Computed values

formula  space group  case  functional  d$_{NN}$(Au), bulk, q = -1 [Å]  Löwdin charge of Au in the bulk, charge state -1 [e]  Hirshfeld μ(Au), bulk site, charge state -1 [μB]
GaAs  F-43m  Au on Ga's site at the As core of the 90° Shockley partial, Burgers vector 1/6⟨112⟩, line along ⟨110⟩, glide plane (111), core structure: glide set, with the double-period reconstruction, one defect per 16.0 Å of line  DFT-r2SCAN  2.49  0.67  0.20
boron arsenide  F$\bar{4}$3m  Au on B's site at the As core of the 30° Shockley partial, Burgers vector 1/6⟨112⟩, line along ⟨110⟩, glide plane (111), core structure: glide set, with its core atoms paired along the line, one defect per 13.5 Å of line  DFT-r2SCAN  2.35  0.70  0.22